Simulation summary

Task: estimate the WC result for HfTe2 (space group P6_3mc, hexagonal) (-1.6% (0001) biaxial strain).
Answer: density of states within about 0.2 eV of the Fermi level 0.299 states/eV per atom

Q: What does WC give for Sc2TiO (space group P6_3/mmc, hexagonal) (+2% biaxial (0001) strain at constant perpendicular cell length)?
A: The density of states within about 0.2 eV of the Fermi level is 0.921 states/eV per atom.

Q: What does r2SCAN meta-GGA give for Co2Pt2Ni3 (space group R-3m) (-3.6% uniaxial strain along [1-100])?
A: The density of states within about 0.2 eV of the Fermi level is 0.995 states/eV per atom, the spin polarisation near the Fermi level is -70.03 %, the largest spin moment on one atom is 2.076 μB, the energy relative to the unstrained cell is 15.09 meV/atom and the uniaxial stress, positive in tension is -10.33 GPa.

Task: estimate the PBEsol+SOC result for WVPd4 (space group P4/mmm, tetragonal).
Answer: density of states within about 0.2 eV of the Fermi level 0.917 states/eV per atom

Q: What does LDA (VWN) give for Co2Al3 (space group P-3m1, trigonal) (constrained to the Co2Ga3 lattice)?
A: The density of states within about 0.2 eV of the Fermi level is 0.783 states/eV per atom.

Task: estimate the DFT (PBEsol) result for TiVB6 (space group Cm, monoclinic).
Answer: density of states within about 0.2 eV of the Fermi level 0.216 states/eV per atom, shear modulus (Hill average) 244.0 GPa, Young's modulus (Hill average) 556.5 GPa, Poisson's ratio (Hill average) 0.140, longitudinal speed of sound in a polycrystal 11.68 km/s and transverse speed of sound in a polycrystal 7.552 km/s

Task: estimate the DFT-LDA result for PtCd7 (space group Fm-3m, cubic).
Answer: density of states within about 0.2 eV of the Fermi level 0.311 states/eV per atom

Task: estimate the TPSS result for ZnBi2 (space group P-3m1) (+1.8% shear strain between [1-100] and [0001]) (remark: doubtful: the cells may differ in a second way, such as a distortion that only some of them made, so their differences needn't come from the stated change).
Answer: density of states within about 0.2 eV of the Fermi level 0.423 states/eV per atom